First-principles data

1. amorphous InGaZnO4 of low density (5.53 g/cm³), O atom (bonded to 2 In and 1 Ga; 2.69 Å from the defect) at an O vacancy (charge 0; the missing O was bonded to 1 In and 2 Ga; nearest metals Ga at 1.5 Å, In at 1.7 Å, Ga at 2.5 Å, Zn at 3.3 Å and In at 3.4 Å): LAK on r²SCAN geometries (remark: such values missed their lab check; a learned potential made the glass) nuclear quadrupole coupling constant C_Q of ¹⁷O 4.57 MHz